Simulation summary

a-SiO<sub>2</sub> (4.1 OH/nm²), band of the bend of OH bonded to Hf and Si (one mode per cell) at the reacting site before the step O-H* + O-HfBr3* → (O)2HfBr2* + HBr (earlier: HfBr4 binds at O-H and loses Br as HBr), A<sub>cell</sub> = 1.5 nm² / DFT (PBEsol) (remark: not checked against measurements; one small patch, and a learned potential made the glass) / I<sub>IR</sub> per cell (E ⊥ surface): 93 km/mol
Ge(100)-(2×1) surface made up of H–Ge–Ge–SH dimers with all SH groups on one side of the row, band of the S-H stretch of weakly hydrogen-bonded SH bonded to Ge (the lower in wavenumber of 2 such; one mode per cell) at the reacting site after the step S-H* + Hf(NMe2)4 → S-Hf(NMe2)3* + HNMe2, A<sub>cell</sub> = 1.3 nm² / rev-vdW-DF2 (remark: not checked against measurements; the product may have lower forms) / I<sub>IR</sub> per cell (E ⊥ surface): 3.4 km/mol
β-Si3N4(10-10) with 4.5 NH2 and 4.5 NH per nm², band of the symmetric C-H stretch of CH3 bonded to Si (3 modes per cell) at the reacting site after the step N-H* + SiMe3(NMe2) → N-SiMe3* + HNMe2, 1.3 nm² cell / DFT (PBEsol) (remark: not checked against measurements; the product may have lower forms) / I<sub>IR</sub> per cell (E ⊥ surface): 4.1 km/mol
bare Mo(110), band of the C-H stretch of CH3 bonded to N (the higher in wavenumber of 2 such; 2 modes per cell) at the reacting site before the step NMe2* → MeN=CH2* + H* (earlier: NMe2 is adsorbed alone), 1.1 nm² cell / r2SCAN+rVV10 (remark: not checked against measurements) / I<sub>IR</sub> per cell (E ⊥ surface): 64 km/mol